Q: What does DFT-HSE06 give for Sn2Si7C [No. 160]?
A: The density of states within about 0.2 eV of the Fermi level is 0.046 states/eV per atom.

Q: What does DFT-PBEsol give for LiYbAu2P2 [No. 164] (in the LiYbCu2P2 lattice)?
A: The density of states within about 0.2 eV of the Fermi level is 0.531 states/eV per atom, the shear modulus (Hill average) is 36.28 GPa, the Young's modulus (Hill average) is 102.0 GPa, the elastic constant C11 is 318.9 GPa, the elastic constant C12 is 163.2 GPa and the elastic constant C13 is 129.0 GPa.

Task: estimate the DFT-PBEsol result for β1-Cu3Al [Fm-3m] (-0.75% biaxial strain in the (110) plane).
Answer: density of states within about 0.2 eV of the Fermi level 0.263 states/eV per atom, mean Fermi velocity 11.83 10⁵ m/s, energy relative to the unstrained cell 1.487 meV/atom and mean in-plane stress, positive in tension -2.397 GPa

Task: estimate the DFT-r2SCAN result for Rb2Ge3Te5 [No. 12].
Answer: bulk modulus 19 GPa

Q: What does AM05 give for Rb2TlCl5 [I4mm]?
A: The volume is 36 Å³/atom.

Task: estimate the DFT-PBEsol result for Zr3HfCN3 [No. 123].
Answer: formation energy -1.7 eV/atom

Q: What does DFT-PBEsol give for Lu2Ni4InSi3 [No. 115]?
A: The formation energy is -0.7 eV/atom.

Task: estimate the PET-OMat-S (machine-learned potential) result for K2AgCoCl6 [P-3m1].
Answer: bulk modulus 12 GPa